Calculated properties

rev-vdW-DF2 predicts that AgBiP$_2$Se$_6$ (R$\bar{3}$, no. 148) has a formation energy from the elements of -0.2 eV/atom.
When Ag8SnSe6 (Pmn21) is measured, the formation enthalpy is -320.4 kJ/mol (298 K, EMF). LAK gives Ag$_8$SnSe$_6$ (Pmn2$_1$, no. 31) (remark: it relaxed far from the starting structure) a formation energy from the elements of -0.3 eV/atom.
In the lab, KCl (Fm-3m) shows a formation enthalpy of -436.75 kJ/mol (298.15 K). optB86b-vdW predicts that KCl has a formation energy from the elements of -2.2 eV/atom.
Experiment gives BeS (F-43m) a formation enthalpy of -56 kcal/mol, or -1.21 eV/atom (zincblende, 298.15 K, solution calorimetry). HSEsol predicts that zinc-blende BeS (F$\bar{4}$3m, no. 216) has a formation energy from the elements of -1.2 eV/atom.